## hcp lutecium
rVV10 results
spin moment per Lu atom: 0.00 Bohr magnetons

## C40 tantalum disilicide
PBE0 results
formation energy: -0.55 eV/atom
measured: formation enthalpy = -119.3 kJ/mol (hexagonal)

## spinel tricobalt tetraoxide
r2SCAN+D3 results
remark: D3 may have made this false; with HSE06's ε∞
NAC-corrected ω_max at Γ: 717 cm⁻¹

## NaCaB5O6(OH)6·5H2O in P-1
r2SCAN+D3 results
elastic stiffness constant C33: 70.2 GPa
elastic stiffness constant C44: 19.2 GPa
elastic stiffness constant C66: 13.8 GPa